Simulation summary

When AuSbSe in Cm is calculated with r2SCAN+rVV10, the heat of formation is -0.1 eV atom⁻¹. When monoclinic GaRb5Br6 in C2/m is calculated with r2SCAN+rVV10, the heat of formation is -1.7 eV atom⁻¹. We ran r2SCAN on monoclinic ScBi2Na3S6 in C2/m and found that its heat of formation is -1.2 eV atom⁻¹. We ran r2SCAN on AmCd3P3 in P63/mmc and found that its heat of formation is -0.5 eV atom⁻¹.